Calculated properties

According to r²SCAN+rVV10 shifted to the HSE06 gap, LiSbO$_2$ (space group P2$_1$/c) has an onset of direct absorption at 1 per μm of 4.34 eV, a calculated onset above band gap of 0.17 eV, an onset of direct absorption at 10 per μm of 4.43 eV, a direct absorption at 589 nm of 0.00 per μm and an efficiency of an ideal solar cell 0.5 μm thick by direct absorption of 0.0 %.
At the r²SCAN shifted to the HSE06 gap level, PbBiF$_7$ (space group P2$_1$) shows an onset of direct absorption at 1 per μm of 3.59 eV, a calculated onset above band gap of 0.40 eV, an onset of direct absorption at 10 per μm of 4.08 eV, a direct absorption at 589 nm of 0.00 per μm and an efficiency of an ideal solar cell 0.5 μm thick by direct absorption of 0.8 %.